Relaxed structures from a DFT study of CH2 adsorbed on Mo(110) precovered with 2.7 CH2CHCH2 per nm²

They can include metastable forms and reference structures, such as a clean host or a free molecule. Learned potentials proposed many of the starting structures, and made any amorphous part.

A slab (C10H17Mo64), relaxed in rev-vdW-DF2 with the first 32 atoms held:
91
Lattice="10.9074 0 0 -3.6358 10.2836 0 0 0 22.5" pbc="T T F"
Mo 0 0 6
Mo 2.727 0 6
Mo 5.454 0 6
Mo 8.181 0 6
Mo -0.909 2.571 6
Mo 1.818 2.571 6
Mo 4.545 2.571 6
Mo 7.272 2.571 6
Mo -1.818 5.142 6
Mo 0.909 5.142 6
Mo 3.636 5.142 6
Mo 6.363 5.142 6
Mo -2.727 7.713 6
Mo 0 7.713 6
Mo 2.727 7.713 6
Mo 5.454 7.713 6
Mo 0.909 1.285 8.226
Mo 3.636 1.285 8.226
Mo 6.363 1.285 8.226
Mo 9.089 1.285 8.226
Mo 0 3.856 8.226
Mo 2.727 3.856 8.226
Mo 5.454 3.856 8.226
Mo 8.181 3.856 8.226
Mo -0.909 6.427 8.226
Mo 1.818 6.427 8.226
Mo 4.545 6.427 8.226
Mo 7.272 6.427 8.226
Mo -1.818 8.998 8.226
Mo 0.909 8.998 8.226
Mo 3.636 8.998 8.226
Mo 6.363 8.998 8.226
Mo 7.306 2.57 10.446
Mo 0.903 5.145 10.441
Mo -0.01 7.695 10.445
Mo -0.001 0.003 10.486
Mo 5.456 0.007 10.494
Mo 8.164 0.017 10.456
Mo -0.907 2.583 10.467
Mo 1.798 2.568 10.45
Mo 4.552 2.568 10.473
Mo -1.815 5.145 10.481
Mo 3.617 5.137 10.451
Mo 6.354 5.139 10.456
Mo 2.73 7.718 10.475
Mo 5.456 7.728 10.455
Mo 8.179 7.696 10.467
Mo -0.892 10.271 10.466
Mo 0.953 1.297 12.608
Mo 3.558 1.344 12.636
Mo 0.009 3.861 12.643
Mo 2.758 3.891 12.641
Mo 5.471 3.85 12.579
Mo 8.097 3.874 12.63
Mo -0.798 6.429 12.637
Mo 7.295 6.438 12.642
Mo 1.807 6.501 12.619
Mo 3.673 8.953 12.635
Mo 6.304 9.001 12.595
Mo 6.352 1.277 12.681
Mo 9.107 1.297 12.74
Mo 4.549 6.411 12.705
Mo -1.859 8.985 12.717
Mo 0.881 9.045 12.676
C 4.948 0.4 14.11
C -0.29 2.22 14.393
C 4.223 4.757 14.383
C 7.56 8.096 14.381
H 4.016 0.998 14.512
C 8.139 2.356 14.543
C 3.272 7.059 14.497
C -0.875 7.951 14.538
H -0.187 3.342 14.648
H 7.465 6.976 14.643
H 8.201 3.487 14.696
H 3.206 4.284 14.651
H 2.233 6.634 14.698
H -0.947 6.828 14.718
H 0.606 1.704 14.826
H 5.02 4.099 14.814
C 4.361 6.146 14.842
H 6.66 8.613 14.807
C 9.359 1.645 14.88
C -2.091 8.681 14.861
H 7.217 1.992 15.025
H 3.34 8.063 14.964
H 0.046 8.325 15.015
H 5.381 0.086 15.075
H 9.364 0.828 15.606
H 5.13 6.419 15.569
H -2.093 9.502 15.582

A slab (C10H17Mo64), relaxed in rev-vdW-DF2 with the first 32 atoms held:
91
Lattice="10.9074 0 0 -3.6358 10.2836 0 0 0 22.5" pbc="T T F"
Mo 0 0 6
Mo 2.727 0 6
Mo 5.454 0 6
Mo 8.181 0 6
Mo -0.909 2.571 6
Mo 1.818 2.571 6
Mo 4.545 2.571 6
Mo 7.272 2.571 6
Mo -1.818 5.142 6
Mo 0.909 5.142 6
Mo 3.636 5.142 6
Mo 6.363 5.142 6
Mo -2.727 7.713 6
Mo 0 7.713 6
Mo 2.727 7.713 6
Mo 5.454 7.713 6
Mo 0.909 1.285 8.226
Mo 3.636 1.285 8.226
Mo 6.363 1.285 8.226
Mo 9.089 1.285 8.226
Mo 0 3.856 8.226
Mo 2.727 3.856 8.226
Mo 5.454 3.856 8.226
Mo 8.181 3.856 8.226
Mo -0.909 6.427 8.226
Mo 1.818 6.427 8.226
Mo 4.545 6.427 8.226
Mo 7.272 6.427 8.226
Mo -1.818 8.998 8.226
Mo 0.909 8.998 8.226
Mo 3.636 8.998 8.226
Mo 6.363 8.998 8.226
Mo 6.361 5.16 10.407
Mo -0.928 10.277 10.412
Mo 4.537 10.28 10.433
Mo 5.446 -0.001 10.475
Mo 10.894 0.008 10.497
Mo -0.886 2.586 10.463
Mo 1.831 2.572 10.486
Mo 4.537 2.57 10.453
Mo 7.277 2.559 10.502
Mo -1.806 5.145 10.468
Mo 0.94 5.124 10.454
Mo 3.633 5.148 10.492
Mo 0.008 7.703 10.482
Mo 2.745 7.712 10.471
Mo 5.456 7.713 10.469
Mo 8.168 7.712 10.458
Mo 0.937 1.232 12.613
Mo 3.657 1.275 12.617
Mo 0.022 3.791 12.645
Mo 5.506 3.86 12.62
Mo 8.154 3.921 12.591
Mo 4.606 6.342 12.645
Mo -0.869 6.387 12.583
Mo 7.281 6.449 12.643
Mo 3.636 8.98 12.611
Mo 0.892 9.058 12.596
Mo 6.323 9.071 12.64
Mo 6.406 1.341 12.688
Mo 2.752 3.831 12.706
Mo 1.811 6.438 12.723
Mo -1.787 8.956 12.713
Mo 9.025 1.287 12.785
C 4.324 2.753 14.1
C 9.338 3.05 14.368
C -2.152 7.29 14.379
C 2.174 8.155 14.368
H 4.177 1.67 14.5
C 3.097 5.856 14.531
C -3.044 9.609 14.496
H 8.475 3.765 14.644
H 3.211 8.578 14.623
C 7.725 1.19 14.738
H 4.147 6.27 14.71
H 7.738 6.83 14.657
H 6.804 9.232 14.695
H -0.618 3.498 14.769
H -1.36 6.613 14.794
C -1.986 8.671 14.849
H 1.404 8.844 14.802
H 0.69 0.331 14.95
C 9.088 1.696 14.899
H 6.935 1.953 14.93
C 2.021 6.779 14.857
H 3.026 4.869 15.018
H 4.514 3.259 15.064
H 7.538 0.252 15.268
H 9.773 1.251 15.624
H 1.252 6.528 15.592
H -1.208 8.928 15.572

A slab (C10H17Mo64), relaxed in rev-vdW-DF2 with the first 32 atoms held:
91
Lattice="10.9074 0 0 -3.6358 10.2836 0 0 0 22.5" pbc="T T F"
Mo 0 0 6
Mo 2.727 0 6
Mo 5.454 0 6
Mo 8.181 0 6
Mo -0.909 2.571 6
Mo 1.818 2.571 6
Mo 4.545 2.571 6
Mo 7.272 2.571 6
Mo -1.818 5.142 6
Mo 0.909 5.142 6
Mo 3.636 5.142 6
Mo 6.363 5.142 6
Mo -2.727 7.713 6
Mo 0 7.713 6
Mo 2.727 7.713 6
Mo 5.454 7.713 6
Mo 0.909 1.285 8.226
Mo 3.636 1.285 8.226
Mo 6.363 1.285 8.226
Mo 9.089 1.285 8.226
Mo 0 3.856 8.226
Mo 2.727 3.856 8.226
Mo 5.454 3.856 8.226
Mo 8.181 3.856 8.226
Mo -0.909 6.427 8.226
Mo 1.818 6.427 8.226
Mo 4.545 6.427 8.226
Mo 7.272 6.427 8.226
Mo -1.818 8.998 8.226
Mo 0.909 8.998 8.226
Mo 3.636 8.998 8.226
Mo 6.363 8.998 8.226
Mo 4.547 2.567 10.44
Mo 6.365 5.16 10.41
Mo -0.913 10.279 10.394
Mo -0.908 2.584 10.453
Mo 1.812 2.574 10.474
Mo 7.28 2.554 10.481
Mo -1.804 5.144 10.467
Mo 3.613 5.146 10.489
Mo 0.902 5.159 10.468
Mo -2.714 7.712 10.478
Mo 0.024 7.716 10.468
Mo 2.744 7.72 10.47
Mo 5.452 7.718 10.478
Mo 1.827 10.282 10.482
Mo 4.553 10.281 10.464
Mo 7.265 10.283 10.477
Mo 0.972 1.299 12.562
Mo 3.643 1.288 12.607
Mo -0.016 3.836 12.633
Mo 8.092 3.801 12.593
Mo 5.427 3.85 12.606
Mo 4.568 6.335 12.647
Mo 7.227 6.354 12.609
Mo -1.851 8.96 12.627
Mo 0.888 9.047 12.571
Mo 6.348 1.317 12.694
Mo 9.125 1.256 12.728
Mo 2.736 3.897 12.66
Mo -1.006 6.414 12.744
Mo 1.78 6.447 12.733
Mo 3.632 8.986 12.652
Mo 6.366 8.993 12.688
C 4.757 2.445 14.111
C -0.305 2.185 14.369
C 2.14 8.147 14.375
H 3.792 1.91 14.486
C 8.121 2.253 14.522
C 3.056 5.841 14.538
H -0.228 3.312 14.624
C 8.602 6.435 14.595
H 3.168 8.602 14.643
C -2.905 8.896 14.6
H 8.135 3.377 14.691
H 4.105 6.258 14.713
H 7.486 6.27 14.726
H 0.607 1.702 14.798
C -1.909 7.829 14.77
H 6.944 8.551 14.795
H 1.362 8.834 14.795
C 9.364 1.568 14.86
C 1.982 6.771 14.868
H 7.217 1.843 15.007
H 2.996 4.856 15.033
H 5.162 2.771 15.086
H -1.797 5.685 15.217
H -2.701 9.801 15.184
H -1.05 8.047 15.412
H 9.393 0.763 15.598
H 1.218 6.526 15.61

A slab (C10H17Mo64), relaxed in rev-vdW-DF2 with the first 32 atoms held:
91
Lattice="10.9074 0 0 -3.6358 10.2836 0 0 0 22.5" pbc="T T F"
Mo 0 0 6
Mo 2.727 0 6
Mo 5.454 0 6
Mo 8.181 0 6
Mo -0.909 2.571 6
Mo 1.818 2.571 6
Mo 4.545 2.571 6
Mo 7.272 2.571 6
Mo -1.818 5.142 6
Mo 0.909 5.142 6
Mo 3.636 5.142 6
Mo 6.363 5.142 6
Mo -2.727 7.713 6
Mo 0 7.713 6
Mo 2.727 7.713 6
Mo 5.454 7.713 6
Mo 0.909 1.285 8.226
Mo 3.636 1.285 8.226
Mo 6.363 1.285 8.226
Mo 9.089 1.285 8.226
Mo 0 3.856 8.226
Mo 2.727 3.856 8.226
Mo 5.454 3.856 8.226
Mo 8.181 3.856 8.226
Mo -0.909 6.427 8.226
Mo 1.818 6.427 8.226
Mo 4.545 6.427 8.226
Mo 7.272 6.427 8.226
Mo -1.818 8.998 8.226
Mo 0.909 8.998 8.226
Mo 3.636 8.998 8.226
Mo 6.363 8.998 8.226
Mo 4.547 2.568 10.448
Mo 6.363 5.179 10.432
Mo -0.909 10.258 10.429
Mo 8.166 0.001 10.465
Mo 10.901 0.007 10.468
Mo -0.903 2.584 10.454
Mo 1.82 2.571 10.478
Mo 7.276 2.563 10.49
Mo 3.627 5.127 10.458
Mo 9.088 5.13 10.45
Mo 0.9 5.165 10.474
Mo -2.704 7.698 10.489
Mo 0.02 7.714 10.462
Mo 2.749 7.702 10.496
Mo 5.468 7.728 10.46
Mo 1.817 10.282 10.465
Mo 0.97 1.239 12.596
Mo 3.642 1.295 12.61
Mo 0.032 3.795 12.642
Mo 8.097 3.841 12.606
Mo 5.46 3.86 12.614
Mo 1.877 6.413 12.635
Mo 7.341 6.404 12.644
Mo 6.369 8.935 12.631
Mo -1.845 9.033 12.599
Mo 0.913 8.965 12.632
Mo 3.593 9.045 12.615
Mo 6.396 1.285 12.671
Mo 9.127 1.291 12.702
Mo 2.741 3.829 12.655
Mo 4.602 6.388 12.731
Mo -0.859 6.372 12.756
C 4.319 2.783 14.101
C -0.321 2.124 14.373
C -0.723 8.139 14.393
C 4.687 8.091 14.413
H 4.249 1.679 14.468
C 8.095 2.212 14.528
H -0.219 3.241 14.647
C 3.174 6.085 14.587
H -1.608 8.844 14.635
H 8.106 3.32 14.73
C 8.632 6.187 14.651
H 2.286 6.782 14.729
H 7.769 6.915 14.749
H 3.796 8.785 14.658
C 9.337 1.51 14.841
H 0.577 1.594 14.788
H 0.196 8.6 14.831
C 4.457 6.716 14.884
C -0.972 6.784 14.903
H 5.603 8.544 14.86
H 7.189 1.784 14.998
H 4.396 3.291 15.08
H 3.009 5.135 15.113
H 8.448 5.271 15.219
H 9.361 0.676 15.548
H -0.29 6.334 15.628
H 5.141 6.261 15.604

A slab (C10H17Mo64), relaxed in rev-vdW-DF2 with the first 32 atoms held:
91
Lattice="10.9074 0 0 -3.6358 10.2836 0 0 0 22.5" pbc="T T F"
Mo 0 0 6
Mo 2.727 0 6
Mo 5.454 0 6
Mo 8.181 0 6
Mo -0.909 2.571 6
Mo 1.818 2.571 6
Mo 4.545 2.571 6
Mo 7.272 2.571 6
Mo -1.818 5.142 6
Mo 0.909 5.142 6
Mo 3.636 5.142 6
Mo 6.363 5.142 6
Mo -2.727 7.713 6
Mo 0 7.713 6
Mo 2.727 7.713 6
Mo 5.454 7.713 6
Mo 0.909 1.285 8.226
Mo 3.636 1.285 8.226
Mo 6.363 1.285 8.226
Mo 9.089 1.285 8.226
Mo 0 3.856 8.226
Mo 2.727 3.856 8.226
Mo 5.454 3.856 8.226
Mo 8.181 3.856 8.226
Mo -0.909 6.427 8.226
Mo 1.818 6.427 8.226
Mo 4.545 6.427 8.226
Mo 7.272 6.427 8.226
Mo -1.818 8.998 8.226
Mo 0.909 8.998 8.226
Mo 3.636 8.998 8.226
Mo 6.363 8.998 8.226
Mo 5.461 0.005 10.439
Mo 7.27 2.583 10.409
Mo -0.004 7.702 10.391
Mo 2.716 0.018 10.485
Mo -0.892 2.565 10.477
Mo 1.798 2.577 10.475
Mo 4.537 2.58 10.481
Mo -1.809 5.132 10.479
Mo 0.924 5.144 10.462
Mo 3.625 5.137 10.471
Mo 6.352 5.147 10.483
Mo 2.752 7.708 10.489
Mo 5.453 7.702 10.46
Mo 8.174 7.704 10.47
Mo 4.542 10.277 10.475
Mo 7.267 10.269 10.453
Mo 6.344 1.27 12.617
Mo 9.033 1.257 12.554
Mo 5.487 3.807 12.608
Mo 8.163 3.823 12.584
Mo 2.734 3.869 12.643
Mo -0.905 6.433 12.638
Mo 1.801 6.522 12.615
Mo -1.732 9.029 12.601
Mo 0.899 8.998 12.592
Mo 6.376 9.005 12.642
Mo 0.877 1.296 12.731
Mo 3.611 1.26 12.657
Mo 4.589 6.403 12.736
Mo 7.305 6.481 12.688
Mo 3.596 8.995 12.694
Mo -0.063 3.904 12.761
C 1.979 10.119 14.103
C 10.307 0.389 14.377
C 4.199 4.711 14.376
C 1.884 0.296 14.528
H 5.81 0.913 14.498
C 3.289 7.021 14.523
C 9.49 3.876 14.581
H 3.166 4.256 14.634
C -1.985 6.347 14.591
H 6.584 9.551 14.641
H 8.365 3.737 14.683
H 2.234 6.614 14.684
H -1.787 9.459 14.702
H 9.401 0.885 14.805
H 4.981 4.029 14.805
C -1 5.262 14.763
H 7.859 6.002 14.77
C 0.649 0.996 14.861
C 4.351 6.085 14.869
H 2.794 0.691 15.013
H 3.357 8.006 15.017
H 1.781 9.617 15.068
H -0.95 3.125 15.228
H -1.793 7.234 15.205
H -0.153 5.461 15.426
H 0.637 1.791 15.611
H 5.117 6.333 15.608
